Computed values

Task: estimate the rev-vdW-DF2 on r²SCAN+rVV10 geometries result for one lead atom on free-standing graphene with a six-atom hole (one ring) whose 6 rim atoms each carry one hydrogen atom (remark: not checked against measurements).
Answer: barrier to cross the sheet from its landing position 1.88 eV

Task: estimate the r²SCAN+rVV10 result for single In atom on freestanding InSe monolayer with one Se vacancy in the top Se layer (remark: not checked against measurements).
Answer: through-sheet diffusion barrier from above, starting at the landing site 1.56 eV and E$_{b}$(bottom→top) through the sheet, referenced to the landing site 1.62 eV

Task: estimate the HSE06+rVV10 on r²SCAN+rVV10 geometries result for single Ti atom on suspended pristine graphene, 2% biaxial tension applied (remark: not checked against measurements; assumes that the spin changes freely).
Answer: barrier to cross the sheet from its landing position 6.91 eV

Q: What does r²SCAN+rVV10 on rev-vdW-DF2 geometries give for single Fe atom on freestanding monolayer 1H-TaS$_{2}$ with an O_S substitutional defect in the upper face (remark: not checked against measurements; the path crosses beside the opening; assumes that the spin changes freely; noisy, as this method makes the sheet falsely magnetic)?
A: The through-sheet diffusion barrier from above, starting at the landing site is 2.69 eV, the E$_{b}$(bottom→top) through the sheet, referenced to the landing site is 2.82 eV and the through-sheet diffusion barrier from the deepest site is 2.27 eV.

Task: estimate the HSE06+rVV10 on r²SCAN+rVV10 geometries result for one Hf atom on defect-free freestanding single-layer 1H-MoTe$_{2}$ (remark: not checked against measurements; the top is a crossing of two electronic states; a trap on the path costs more to leave; assumes that the spin changes freely).
Answer: barrier to cross the sheet from its landing position 0.37 eV

Q: What does HSE06+rVV10 on r²SCAN+rVV10 geometries give for one Hf atom on free-standing pristine monolayer 1T-PtS2 (remark: not checked against measurements; a trap on the path costs more to leave)?
A: The barrier to cross the sheet from its landing position is 0.54 eV.

Q: What does HSE06+rVV10 on r²SCAN+rVV10 geometries give for one W atom on free-standing monolayer 1H-MoTe2 with one Te vacancy in the upper face (remark: not checked against measurements; from below, a trap on the path costs more to leave; assumes that the spin changes freely)?
A: The through-sheet diffusion barrier from above, starting at the landing site is 4.33 eV.

Task: estimate the HSE06+rVV10 on r²SCAN+rVV10 geometries result for one Ta atom on a free-standing 1H-MoSe$_{2}$ sheet missing one complete MoSe_6 trigonal prism (remark: not checked against measurements; the empty opening is metastable; leaving the opening costs more).
Answer: barrier to cross the sheet from its landing position 0.96 eV

Task: estimate the rev-vdW-DF2 on r²SCAN+rVV10 geometries result for single Ru adatom on a free-standing h-BN monolayer containing a single N vacancy (remark: not checked against measurements; leaving the opening costs more).
Answer: through-sheet diffusion barrier from above, starting at the landing site 3.90 eV and E$_{b}$(bottom→top) through the sheet, referenced to the landing site 3.90 eV

Task: estimate the RPBE on r²SCAN+rVV10 geometries result for Li single atom on pristine 1T-phase HfS$_{2}$ monolayer, free-standing (remark: not checked against measurements; may not be converged).
Answer: barrier to cross the sheet from its landing position 3.64 eV

Q: What does RPBE on r²SCAN+rVV10 geometries give for single Na atom on freestanding 1H-phase WSe$_{2}$ monolayer with two Se vacancies on opposite faces at nearest sites (remark: not checked against measurements)?
A: The barrier to cross the sheet from its landing position is 5.29 eV.

Task: estimate the RPBE on r²SCAN+rVV10 geometries result for a single Rh adatom on freestanding graphene with one C vacancy, lattice expanded 2% in both in-plane directions (remark: not checked against measurements; leaving the opening costs more).
Answer: barrier to cross the sheet from its landing position 3.21 eV

Q: What does RPBE on r²SCAN+rVV10 geometries give for one Pd atom on free-standing monolayer h-BN with a single B vacancy, at 4% biaxial tension (remark: not checked against measurements; leaving the opening costs more)?
A: The barrier to cross the sheet from its landing position is 1.15 eV.

Task: estimate the RPBE on r²SCAN+rVV10 geometries result for single Sr atom on freestanding single-vacancy (SV) graphene, one C atom removed (remark: not checked against measurements).
Answer: barrier to cross the sheet from its landing position 7.00 eV

Task: estimate the r²SCAN+rVV10 result for one Sn atom on suspended single-layer 1H-MoS$_{2}$ with a pair of neighbouring V_S in the upper face (remark: not checked against measurements; assumes that the spin changes freely).
Answer: through-sheet diffusion barrier from above, starting at the landing site 5.21 eV and E$_{b}$(bottom→top) through the sheet, referenced to the landing site 3.78 eV

Q: What does RPBE on r²SCAN+rVV10 geometries give for single Co atom on freestanding GaS monolayer with one S vacancy in the top S layer (remark: not checked against measurements; a trap on the path costs more to leave; from below, a trap on the path costs more to leave; leaving the opening costs more)?
A: The through-sheet diffusion barrier from above, starting at the landing site is 1.28 eV and the E$_{b}$(bottom→top) through the sheet, referenced to the landing site is 0.43 eV.

Task: estimate the rev-vdW-DF2 on r²SCAN+rVV10 geometries result for Mn (single atom) / free-standing 1L h-BN with divacancy (remark: not checked against measurements; leaving the opening costs more).
Answer: barrier to cross the sheet from its landing position 0.08 eV

Task: estimate the rev-vdW-DF2 on r²SCAN+rVV10 geometries result for free-standing h-BN monolayer with one B vacancy and one Cr adatom, at 2% biaxial tensile strain (remark: not checked against measurements).
Answer: barrier to cross the sheet from its landing position 1.10 eV

Task: estimate the rev-vdW-DF2 on r²SCAN+rVV10 geometries result for one W atom on free-standing monolayer 1H-WS2 with a vacancy of one W and all its six S neighbours (remark: not checked against measurements; the empty opening is metastable; assumes that the spin changes freely; leaving the opening costs more).
Answer: barrier to cross the sheet from its landing position 0.43 eV

Task: estimate the RPBE on r²SCAN+rVV10 geometries result for a single Pd atom on unsupported pristine trigonal-prismatic (1H) monolayer MoS$_{2}$ at 2% equibiaxial tensile strain (remark: not checked against measurements).
Answer: barrier to cross the sheet from its landing position 4.64 eV

Task: estimate the r²SCAN+rVV10 result for one Pd atom on a free-standing 1H-WSe$_{2}$ sheet missing one complete WSe_6 trigonal prism (remark: not checked against measurements; the empty opening is metastable; leaving the opening costs more).
Answer: barrier to cross the sheet from its landing position 0.00 eV and through-sheet diffusion barrier from the deepest site 0.12 eV

Task: estimate the rev-vdW-DF2 on r²SCAN+rVV10 geometries result for lone iron atom on a free-standing one-layer 1T-ZrS$_{2}$ membrane with two S vacancies, one in each face and as near each other as possible (remark: not checked against measurements; the empty opening is metastable; assumes that the spin changes freely).
Answer: barrier to cross the sheet from its landing position 1.17 eV

Task: estimate the r²SCAN+rVV10 result for a single Ru adatom on suspended single-layer 1H-MoS$_{2}$ in which one vertical S pair is replaced by O (remark: not checked against measurements; assumes that the spin changes freely).
Answer: barrier to cross the sheet from its landing position 2.67 eV

Q: What does HSE06+rVV10 on r²SCAN+rVV10 geometries give for single Ni atom on a pristine graphene monolayer without a substrate (remark: not checked against measurements)?
A: The barrier to cross the sheet from its landing position is 9.19 eV.

Task: estimate the rev-vdW-DF2 on r²SCAN+rVV10 geometries result for one Br atom on free-standing monolayer h-BN with a four-atom hole (one N and its three neighbours) whose 6 rim atoms are replaced by O (remark: r2SCAN+rVV10 missed the one such barrier measured; the atom probably desorbs more easily than it passes; partly strain, at r2SCAN+rVV10's lattice constant).
Answer: E$_{a}$ for sheet penetration from the landing site 1.68 eV

Q: What does r²SCAN+rVV10 give for one Sn atom on defect-free freestanding single-layer 1H-WS$_{2}$ (remark: not checked against measurements; assumes that the spin changes freely)?
A: The barrier to cross the sheet from its landing position is 7.28 eV.

Q: What does rev-vdW-DF2 on r²SCAN+rVV10 geometries give for Fe (single atom) / free-standing pristine 1L InSe (remark: not checked against measurements; may not be converged; a trap on the path costs more to leave; assumes that the spin changes freely)?
A: The barrier to cross the sheet from its landing position is 0.32 eV.

Q: What does HSE06+rVV10 on r²SCAN+rVV10 geometries give for single Zr adatom on a free-standing h-BN monolayer containing a single B vacancy (remark: not checked against measurements; leaving the opening costs more)?
A: The barrier to cross the sheet from its landing position is 2.13 eV.

Task: estimate the r²SCAN+rVV10 result for one Fe atom on free-standing graphene with a Stone-Wales defect (remark: not checked against measurements; assumes that the spin changes freely).
Answer: barrier to cross the sheet from its landing position 3.02 eV

Q: What does HSE06+rVV10 on r²SCAN+rVV10 geometries give for one Cs atom on a substrate-free 1H-MoS$_{2}$ single layer with an isolated S vacancy in the upper atomic plane of S (remark: not checked against measurements)?
A: The through-sheet diffusion barrier from above, starting at the landing site is 11.19 eV and the E$_{b}$(bottom→top) through the sheet, referenced to the landing site is 10.83 eV.

Task: estimate the RPBE on r²SCAN+rVV10 geometries result for one Au atom on free-standing monolayer 1H-WSe2 with two Se vacancies, one in each face and as close as they can be (remark: not checked against measurements).
Answer: barrier to cross the sheet from its landing position 2.55 eV

Q: What does r²SCAN+rVV10 give for one Ga atom on free-standing monolayer 1H-MoS2 with two neighbouring S vacancies in the upper face (remark: not checked against measurements)?
A: The through-sheet diffusion barrier from above, starting at the landing site is 3.42 eV and the E$_{b}$(bottom→top) through the sheet, referenced to the landing site is 3.17 eV.